DFT results

Calculations on a Si atom (bonded to 1 H at 1.47 Å and 3 O at 1.63 to 1.65 Å; 1.6 Å from the defect's centre; 2.6 Å into the amorphous SiO2 from the interface) at an O dangling bond (backed by one Si) (charge +1; 4.2 Å into the amorphous SiO2 from the interface) in a stack of SiO2 on Si(111) with HSE06 ΔSCF (remark: atoms' shifts narrowly missed their lab check; one small model of the interface; atoms move off their sites; the defect has rebonded away from its first site; the frozen core made Si's shifts 12% too large in test molecules; includes this model's interface dipole; not converged with the cell's size) yield a Si 2p binding energy shift with respect to the average in the interior of defect-free silicon of 3.76 eV.